Simulation summary

crystal, symmetry, system, observed, method, calculated band gap [eV]
NdNi₂Sb₂, "P4/nmm, tetragonal", -, -, PBEsol+SOC, 0.0
Rh₂NiZn₃, "P3̄m1, trigonal", -, -, HSE06, 0.0
CoNi4Cu, P4/mmm, "(101) surface, 9.6 Å film", -, r²SCAN, 0.0
CaBiTeSeBr, "C2/m, monoclinic", -, -, RS-DDH, 2.3
(110)-oriented Ca₂LaRh surface, "Cmcm, orthorhombic", slab thickness = 3.7 Å, -, r2SCAN+SOC, 0.0
(100)-oriented Ag₃Cu₄ surface, "I4/mmm, tetragonal", slab thickness = 7.1 Å, -, HSE06, 0.0
Cu2SiSe2S, Cmc21, -, -, SCAN0, 2.9
MgYAl, P-62m, "(10-10) surface, 6.3 Å film", -, HSE06, 0.0
(010)-oriented Y₆GeTe₃Se₂ surface, "C2/m, monoclinic", slab thickness = 6.2 Å, -, r²SCAN, 0.0
(111)-oriented Cs₂MnBr₆ surface, "Fm3̄m, cubic", slab thickness = 12.2 Å, -, HSE06, 1.4
(100)-oriented SrLaAgSe₃ surface, "P2₁/m, monoclinic", slab thickness = 15.3 Å, -, PBEsol, 1.2
(010)-oriented TiTa₂Mo surface, "Immm, orthorhombic", slab thickness = 6.9 Å, -, MS-B86bl, 0.0
Cd2SSe, P3m1, "(11-20) surface, 6.3 Å film", -, HSE06@PBE, 2.7
Cu₄PdO₈, "F4̄3m, cubic", -, -, HSE06, 0.0
PtCu, I41/amd, "(001) surface, 9.5 Å film", -, HSE06, 0.0
Sb₅Se₅S₂, "C2/m, monoclinic", -, -, HSE06, 0.0
(100)-oriented FePd₂Cu surface, "I4/mmm, tetragonal", slab thickness = 5.8 Å, -, HISS, 0.0
(100)-oriented Ba₃Pd₇In₂ surface, "C2/m, monoclinic", slab thickness = 4.7 Å, -, HSE06, 0.0
TiWO₅, "Cm, monoclinic", -, -, HSE06, 2.8
IrPtSn4, P4/mmm, -, -, HSEsol, 0.0
(101̄0)-oriented CoPd surface, "P3̄m1, trigonal", slab thickness = 4.6 Å, "bulk Pd0.5Co0.5 (alloy): band gap 0 eV (metallic, no gap)", HSE06, 0.0
Ba₆Mg₅Ag, "Cmmm, orthorhombic", -, -, HSE06, 0.0
(100)-oriented CaPtZnAl₂ surface, "I4mm, tetragonal", slab thickness = 12.4 Å, -, mBEEF, 0.0
PbGeSi₇C, "Pm, monoclinic", -, -, HSE06, 0.0